First-principles data

We ran DFT (PBEsol) on Rb<sub>2</sub>AsOF<sub>5</sub> (space group I4mm, tetragonal) and found that its enthalpy of formation is -2.38 eV atom⁻¹.